Computed values

compound & space group & method & remark & result \\
\hline
CaY4Sb5 & Immm & r2SCAN+rVV10 & - & calculated band gap 0.00 eV \\
ZrPo & P63/mmc & r2SCAN meta-GGA & metallic, and in good metals electrons carry most of the heat & bulk over shear modulus 1.70; longitudinal sound speed 4.01 km/s; transverse sound speed 2.31 km/s; mean sound speed 2.56 km/s; Debye temperature 257 K; minimum lattice thermal conductivity 0.54 W/(m K) \\
BaYGa₂ & P4/mmm & r2SCAN meta-GGA & - & states at the Fermi level per eV per atom of its element (Ba 5d) 0.51; states at the Fermi level per eV per atom of its element (Y 4d) 0.68; states at the Fermi level per eV per atom of its element (Ga 4s) 0.064; states at the Fermi level per eV per atom of its element (Ga 4p) 0.47 \\
K₂MgI₄ & P2₁/m & r2SCAN+rVV10 & - & nearest neighbours (Mg–I) 2.71 Å; nearest neighbours (K–I) 3.49 Å \\
TiRhPt₂ & P4/mmm & r2SCAN meta-GGA & - & mean Bader basin volume (Ti) 8.8 Å³; mean Bader basin volume (Rh) 15.1 Å³; mean Bader basin volume (Pt) 17.3 Å³ \\
Fe₂CuGa & I4/mmm & r2SCAN meta-GGA & - & colour CIELAB (L*) 80; colour CIELAB (a*) 0.00; colour CIELAB (b*) 6; colour CIELAB (C*) 6 \\
AgZn₂AlSe₄ & I4̄2m & HSE06 hybrid DFT & - & calculated band gap 2.21 eV \\
ordered SrRh₂Sn₀.₅Ge₁.₅ & P4̄m2 & r2SCAN meta-GGA & - & elastic constant (C11) 155 GPa; elastic constant (C12) 92.1 GPa; elastic constant (C13) 94.4 GPa; elastic constant (C33) 147 GPa; elastic constant (C44) 46.3 GPa; elastic constant (C66) 50.4 GPa \\
Sc₁₀Sb₃Te₃ & P6̄2m & r2SCAN meta-GGA & - & states at Fermi level with spin-orbit coupling 0.49 per eV per atom \\
BaGdAgSe₂S & Cmcm & r2SCAN+rVV10 & - & largest spin moment within a sphere 6.97 μB; best other order less best altermagnet -0.6 meV per magnetic atom \\
Ba₃AgAu & Pnma & r2SCAN meta-GGA & - & mean Bader basin volume (Ba) 35.8 Å³; mean Bader basin volume (Ag) 49.7 Å³; mean Bader basin volume (Au) 46.1 Å³ \\
CeI₂Br₆ & C2/c & r2SCAN+rVV10 shifted to the HSE06 gap & - & calculated onset above band gap 0.01 eV; onset of direct absorption at 10 per μm 2.75 eV; direct absorption at 589 nm 5.9 per μm; efficiency of an ideal solar cell 0.5 μm thick by direct absorption 31.6 % \\